Simulation summary

| crystal | case | method | remark | result |
|---|---|---|---|---|
| a bilayer of HfSSe (S-Hf-Se from the bottom) in AbC BcA stacking | sites lettered from the bottom, anions in capitals | rev-vdW-DF2 | not checked against measurements; sensitive to the choice of valence shells | E − E(AbC AbC) 27.57 meV per unit cell; vdW gap d_vdW (atomic plane to atomic plane) 3.142 Å |
| two-layer PtSSe on HfS2 heterostructure in the AbC CaB stacking, with Se-Pt-S sequence from the bottom in the top layer | sites lettered from the bottom, anions in capitals, strained to a common lattice | optB86b-vdW | not checked against measurements; sensitive to the choice of valence shells | E − E(AbC AbC) 80.55 meV per unit cell; vdW gap d_vdW (atomic plane to atomic plane) 3.614 Å |
| a bilayer of HfSSe (S-Hf-Se from the bottom) on SnS2 in AbC BcA stacking | sites lettered from the bottom, anions in capitals, strained to a common lattice | r2SCAN+rVV10 | not checked against measurements | E − E(AbC AbC) 12.16 meV per unit cell; vdW gap d_vdW (atomic plane to atomic plane) 3.126 Å; electrostatic potential jump from the vacuum below to the vacuum above 11.9 mV; interlayer shear mode frequency in the rigid-layer approximation 13.3 cm⁻¹; ω_LBM (rigid layers) 30.2 cm⁻¹; 2D electron density lost by the bottom layer to the top layer -1.69 ×10¹² cm⁻² |
| CdCl2 stacked parallel on HfSe2 at the halfway registry between AbC AbC and AbC BcA | sites lettered from the bottom, anions in capitals, strained to a common lattice | rev-vdW-DF2 | not checked against measurements; sensitive to the choice of valence shells | E − E(AbC AbC) 17.50 meV per unit cell; vdW gap d_vdW (atomic plane to atomic plane) 3.179 Å |